Simulation summary

Compound  Space group  Theory  Result
BiInSe3  R3m, No. 160  r2SCAN+rVV10  298 K rms displacement ⟨u_c²⟩^(1/2) of bismuth atoms 0.134 angstrom; 298 K rms displacement ⟨u_⊥c²⟩^(1/2) of bismuth atoms 0.104 angstrom; 298 K rms displacement ⟨u_c²⟩^(1/2) of indium atoms 0.146 angstrom; 298 K rms displacement ⟨u_⊥c²⟩^(1/2) of indium atoms 0.117 angstrom; 298 K rms displacement ⟨u_c²⟩^(1/2) of selenium atoms 0.121 angstrom; 298 K rms displacement ⟨u_⊥c²⟩^(1/2) of selenium atoms 0.112 angstrom
BaAuGe3  I4mm, No. 107  r²SCAN  rms electron speed at EF 0.94 ×10⁶ m/s; ω_log 13 meV; ħω̄_2 15 meV; EPC constant λ × second moment of the phonon energy ⟨ω²⟩ 96 meV²; phonon energy at which the cumulative electron-phonon coupling λ(ω) reaches half its total 14 meV; phonon cutoff energy 26 meV